{"formula": "Ti3ZnO", "sg": "Pm-3m", "xc": "r²SCAN", "E_form [eV atom⁻¹]": -1.2}
{"formula": "HRbTe", "sg": "No. 160", "xc": "r²SCAN+rVV10", "ρ [g/cm3]": 3.54, "energy relative to the most stable decomposition products [meV/atom]": 53, "atomization energy per atom [eV atom⁻¹]": 2.53}
{"formula": "Re3Pt", "sg": "P63/mmc", "xc": "GGA-PBE", "E_form [eV atom⁻¹]": -0.2}
{"formula": "cubic perovskite BaO3Si", "xc": "a calculation of effective masses (r²SCAN on HSE06's structure, without spin-orbit coupling)", "average hole effective mass [m_0]": 1.57, "electron DOS mass [m_0]": 0.27, "lightest principal electron mass [m_0]": 0.27, "heaviest principal electron mass [m_0]": 0.27, "energy separation to the next conduction band at the CBM [eV]": 3.80, "hole density-of-states effective mass [m_0]": 7.94}